Calculations on Ba2Ga2Al2Se3S5 (P1) with DFT (LDA) (remark: doubtful: it includes the strain energy of another functional's geometry) yield an energy of mixing from BaGaAlS4 and BaGaAlSe4 in the P4/nbm structure of 5.217 meV/atom.